r2SCAN meta-GGA gives VW₂ (Fmmm) a main component Vzz of the EFG tensor at V of -1.18 ×10²¹ V/m², an EFG asymmetry parameter η at the V site of 0.82, an absolute value of eQV_zz/h at the vanadium nucleus of 1.48 MHz, a V NQR frequency ν_NQR (highest line) of 0.294 MHz, a main component Vzz of the EFG tensor at W of 3.71 ×10²¹ V/m² and an EFG asymmetry parameter η at the W site of 0.87.